Calculations on atomic nitrogen on W(100) (1.2 × 10¹⁴ N atoms/cm², lowest-energy position) with rev-vdW-DF2 yield a height of the nitrogen atom over the uppermost atoms of the pristine surface of 0.56 angstrom, a closest nitrogen–tungsten contact distance of 2.17 angstrom and a partial charge on N from Bader analysis of -1.40 e.
With rev-vdW-DF2, we obtain for N in a subsurface interstice of the Mo/Si-terminated tetragonal MoSi2(110) slab (most stable subsurface site within 2.15 Å of the surface, 1.9 N per nm²) (remark: a host atom moved far off its site) a height of the nitrogen atom over the uppermost atoms of the pristine surface of -0.34 angstrom, a closest nitrogen–silicon contact distance of 1.77 angstrom, a closest nitrogen–molybdenum contact distance of 2.20 angstrom and a partial charge on N from Bader analysis of -1.51 e.
Calculations on the transition state for diffusion of N into the Si/Ti-terminated TiSi(210) surface (axes b < c < a, the most weakly bound atom of an adsorbed layer of 5.1 N atoms/nm² (5 per cell), with the others left on the surface, between its most stable site on the surface and that up to 2.15 Å deep) with rev-vdW-DF2 yield a height of the nitrogen atom over the uppermost atoms of the pristine surface of -1.49 angstrom, a closest nitrogen–silicon contact distance of 1.80 angstrom, a closest nitrogen–titanium contact distance of 1.95 angstrom, a minimum separation between this N and the remaining N adatoms of 2.61 angstrom and a partial charge on N from Bader analysis of -1.84 e.
With rev-vdW-DF2, we obtain for the saddle point for N migration into the Ni/Si-terminated (010) surface of NiSi (axes b < a < c, the most weakly bound atom of an adsorbed layer of 10.4 N atoms/nm² (6 per cell), with the others left on the surface, between its most stable site up to 2.15 Å deep and that 2.15 to 4.3 Å deep) (remark: a whole plane shifted sideways, so it may depend on the slab's size) a height of the nitrogen atom over the uppermost atoms of the pristine surface of -2.59 angstrom, a closest nitrogen–silicon contact distance of 1.83 angstrom, a closest nitrogen–nickel contact distance of 1.85 angstrom, a minimum separation between this N and the remaining N adatoms of 3.67 angstrom and a partial charge on N from Bader analysis of -1.75 e.
With rev-vdW-DF2, we obtain for the saddle point for N diffusing into the Si-terminated tetragonal WSi2(112) surface (9.7 nitrogen atoms per square nanometre adsorbed (8 per cell), the most weakly bound one between its most stable site up to 2.15 Å deep and its most stable site 2.15 to 4.3 Å deep, the others staying on the surface) (remark: the layer reconstructs the surface, and other reconstructions may be lower) a height of the nitrogen atom over the uppermost atoms of the pristine surface of -2.65 angstrom, a closest nitrogen–silicon contact distance of 1.75 angstrom, a closest nitrogen–tungsten contact distance of 1.93 angstrom, a minimum separation between this N and the remaining N adatoms of 2.98 angstrom and a partial charge on N from Bader analysis of -1.91 e.
With rev-vdW-DF2, we obtain for subsurface interstitial N under the Sc-terminated ScSi(010) surface (axes c < a < b, the most weakly bound atom of an adsorbed layer of 10.3 N atoms/nm² (6 per cell), with the others left on the surface, most stable site 2.15 to 4.3 Å deep) (remark: a host atom moved far off its site) a height of the nitrogen atom over the uppermost atoms of the pristine surface of -2.87 angstrom, a closest nitrogen–silicon contact distance of 1.77 angstrom, a closest nitrogen–scandium contact distance of 2.02 angstrom, a minimum separation between this N and the remaining N adatoms of 4.30 angstrom and a partial charge on N from Bader analysis of -2.03 e.